Simulation summary

Li2HOI [Pnma], (001) surface, 6.6 Å film / DFT (PBE) / geometric slab thickness excluding atomic radii: 5.322 Å / minimum nearest-neighbour distance: 0.974 Å
Ga1 H1 Si1 Sr1 [P3m1], (11-20) face, thickness t = 8.4 Å / r2SCAN meta-GGA / geometric slab thickness excluding atomic radii: 8.651 Å
Cs1 F4 H2 K1 [I422], (100) face, thickness t = 14.8 Å / DFT (PBEsol) / geometric slab thickness excluding atomic radii: 13.22 Å
δ-TiH2 [Fm-3m], (111) surface, 10.2 Å film / DFT (PBE) / geometric slab thickness excluding atomic radii: 9.428 Å / minimum nearest-neighbour distance: 1.897 Å
Cu1 H2 [P42/mnm], (100) face, thickness t = 12.5 Å / DFT-LDA / geometric slab thickness excluding atomic radii: 12.37 Å / minimum nearest-neighbour distance: 1.621 Å
monoclinic Cu2SnS3, (010) face, thickness t = 11.6 Å / DFT (PBE) (remark: doubtful: the cells may differ in a second way, such as a distortion that only some of them made, so their differences needn't come from the stated change) / geometric slab thickness excluding atomic radii: 9.765 Å
Cr1 H1 Ti1 [Amm2], (010) face, thickness t = 8.0 Å / DFT (PBE) (remark: doubtful) / geometric slab thickness excluding atomic radii: 7.182 Å / minimum nearest-neighbour distance: 1.738 Å
LiAgH3 [R3c], (11-20) surface, 5.0 Å film / DFT (PBE) / geometric slab thickness excluding atomic radii: 4.255 Å / minimum nearest-neighbour distance: 1.686 Å
H1 Li4 N1 [I41/a], (110) face, thickness t = 6.8 Å / r2SCAN meta-GGA / geometric slab thickness excluding atomic radii: 5.425 Å / minimum nearest-neighbour distance: 1.842 Å